Computed values

r²SCAN predicts that Au substituting for Hg (site 1 of 2) in Hg2Zn3Te5 (Cm) (1 in 6) has a lattice constant a of 14.68 Å, a b of 4.408 Å, a lattice parameter c of 10.86 Å, an average nearest-neighbor distance at the 4-coordinate dopant site of 2.718 Å and a ΔV<sub>atom</sub>/V<sub>atom</sub> of -1.292 %.
MACE-MPA-0 (machine-learned potential) predicts that a neutral vacant P site (site 3 of 7) in Ga<sub>4</sub>Al<sub>4</sub>NP<sub>7</sub> (Cm) (32-atom supercell, referenced to the pure elements) has a formation energy of 2.87 eV.
r²SCAN predicts that the (100) surface of AuAl (Pnma) (12.4 Å film) has a surface energy σ of 1.23 J/m².
HSE predicts that an YFeF<sub>6</sub>(001) slab (Fm-3m) (4.1 Å thick layer) has a conduction band minimum below the vacuum level of 4.22 eV.
HSE gives a neutral vacant Si site (next to 1 Ge, 5 Mo and 3 Ti) in Ti<sub>5</sub>Mo<sub>5</sub>Ge<sub>3</sub>Si<sub>3</sub> (Cm) (32-atom supercell, referenced to the pure elements) (remark: doubtful: it includes the strain energy of another functional's geometry) a formation energy of 2.75 eV.
HISS gives the (001) surface of Ag2Se (Pnma) (13.8 Å film) an E<sub>vac</sub> − E<sub>VBM</sub> of 5.89 eV.
r²SCAN predicts that Rh<sub>3</sub>In (P6<sub>3</sub>/mmc) has a volume of 15.2 Å^3/atom.
GGA-PBEsol predicts that a neutral vacant Nb site in NaLiNb<sub>2</sub>Se<sub>4</sub> (P-3m1) (32-atom supercell, referenced to the pure elements) has a formation energy of 4.24 eV.